First-principles data

amorphous InGaZnO_x (In/Ga/Zn molar ratio 1/3/6), O atom (bonded to 1 In, 1 Ga and 1 Zn; 3.63 Å from the defect) at an O vacancy (charge +2; the missing O was bonded to 1 In and 2 Zn; nearest metals In at 2.1 Å, Zn at 2.3 Å, Zn at 3.0 Å, Ga at 3.3 Å and Zn at 3.4 Å) by HSE06 on r2SCAN geometries (remark: such values missed their lab check; a learned potential made the glass; the sign means little, as η is near 1) -> quadrupole coupling C_Q of ¹⁷O -4.53 MHz